DFT results

Ca2OTe (P4/nmm, tetragonal) / DFT (r2SCAN) / atomic volume: 23.1 A^3/atom
MgHg2ZnSe4 (R3m), +0.8% uniaxial strain along [0001] / DFT (r2SCAN) / a: 4.225 Å / unit-cell parameter c: 41.92 Å / theoretical density: 6.201 g/cc / ⟨d_NN⟩: 2.561 Å / shortest Mg nearest-neighbour distance: 2.573 Å / longest Mg bond length in the first coordination shell: 2.581 Å
Sr2Ca3Bi2O2 (P-4m2) / MACE-MPA-0 (machine-learned potential) / shear modulus (VRH average): 25.57 GPa / aggregate Young's modulus Y (VRH): 64.31 GPa / highest Γ-point phonon frequency of the simulation cell: 392.6 cm⁻¹ / Sr5Bi2O2–Ca5Bi2O2 mixing energy (P4/mmm endmembers as reference): 4.978 meV/atom / Poisson's ratio (Hill): 0.258 / longitudinal wave velocity of the polycrystalline aggregate: 3.922 km/s
Ca2MgCrO6 (I4/m, tetragonal) / PET-MAD-S 1.6 (machine-learned potential) / atomic volume: 10.7 A^3/atom
Al2TeSe (P-6m2) / PET-OMAD-S+D3(BJ) (machine-learned potential) / formation energy from the elements: -0.38 eV/atom
Al2BAs3 (P3m1, trigonal), +2% (0001) biaxial strain / DFT-PBEsol / computed minimum direct energy gap: 0.268 eV
Zr3S3SeTe2 (P31m, trigonal) / vdW-DF3-opt1 / atomic volume: 25.3 A^3/atom
CsLiSnBr4Cl2 (C2, monoclinic), -3% (001) biaxial strain / WC / lowest optical phonon frequency at Γ (imaginary shown as negative): 28.28 cm⁻¹